Simulation summary

r2SCAN+rVV10 gives CoPaSe3Tl (Cmcm) a theoretical energy gap for the semiconducting spin direction of 1.75 eV.